DFT results

Cr3AlO4Cl4 [Amm2], nanosheet, 1 layer; rev-vdW-DF2; net magnetization 0.75 Bohr magnetons per atom
HfZrTiSe6 [R3]; PBE+D3(BJ); enthalpy of formation -1.25 eV atom⁻¹
Mg3SSe2 [P3m1], S-site Sb (Sb_S), 1 in 4; LDA; net spin magnetisation per cell 1 Bohr magnetons; maximum atom-resolved spin moment 0.702 Bohr magnetons
Ga3PO7 [R3m]; GW (G0W0@PBE); computed band gap Eg 6.14 eV
HfTi2N3 [P-3m1], neutral N monovacancy (V_N) (next to 3 Hf and 3 Ti), 24-atom cell; PBE; N(E) within ~0.4 eV of EF 0.421 states/eV per atom
MgLiSn (110) surface [F-43m], 6.7 Å film; PBEsol; average nearest-neighbor distance 2.713 Å; film thickness t from the outermost nuclear positions 6.205 Å; separation of the closest pair of atoms 2.589 Å
ordered CuIn0.75Al0.25O2 [P2/m]; PBEsol; G_VRH 43.54 GPa; Young's modulus (Voigt–Reuss–Hill average) 118.6 GPa; Poisson's ratio νH in the Hill approximation 0.362
Bi2TiMoO8 [C2], neutral Bi monovacancy (V_Bi) (site 2 of 2), 24-atom cell, from the pure elements; LDA (remark: doubtful: it includes the strain energy of another functional's geometry); formation enthalpy 6.65 eV
ordered GeS0.5Te0.375Se0.125 [Cm]; LDA; mean atomic volume 22.4 A^3/atom
SnGe3 [R3m], (11-20) surface, 8.5 Å film, hydrogen-capped; PBE; IP 4.53 eV
WReO6 [P4/mmm]; PW91; N(E) within ~0.4 eV of EF 0.170 states/eV per atom
Bi3SbSe2Te4 [Cm], (010) surface, 6.4 Å film; PBE (remark: doubtful: it includes the strain energy of another functional's geometry); surface energy 0.49 J m⁻²
TaWCo3Cu [R3m], neutral Ta vacancy, 24-atom cell; LDA; mean outward displacement of first-shell atoms from the defect site -0.024 Å; maximum change in position of a host atom 0.315 Å
ordered ZnS0.5Se0.5 (11-20) surface [P3m1], 9.6 Å film; LDA; surface energy 0.54 J m⁻²
FeCoPt2 (110) surface [Pmmm], 6.5 Å film; PBEsol; net magnetization 1.43 Bohr magnetons per atom
MgCd3S3Se [R3m]; PBE; computed maximum gap around the Fermi energy 0.968 eV; computed ε(lowest unoccupied) − ε(highest occupied) 0.968 eV
TiSnS4 [C2/m], sheet, 2 layers; r2SCAN; computed minimum direct energy gap 0.978 eV
NaCu4Sb2 (11-20) surface [R-3m], 8.6 Å film; r2SCAN; vacuum work function 4.27 eV
PtInGa (110) surface [F-43m], 4.4 Å film; WC (remark: doubtful: it includes the strain energy of another functional's geometry); surface energy 0.99 J m⁻²
HfTi2SiO8 [Pm]; PBEsol; a 4.545 Å; cell length b 2.953 Å; length of lattice vector c 9.145 Å; lattice parameter β (conventional cell) 90.80 deg
Pb5S4Se [R-3m], (11-20) surface, 6.3 Å film; PBE; vacuum work function 4.12 eV
ordered Zr0.5Ti0.5Te2 [P2/m], nanosheet, 2 layers; LDA; vacuum work function 5.16 eV
InBi (100) surface [P4/nmm], 4.9 Å film; SevenNet-l3i5 (machine-learned potential); surface energy 0.25 J m⁻²
Sb2SeTe2 [R3m], nanosheet, 3 layers; r2SCAN+D4 (remark: doubtful); IP 4.21 eV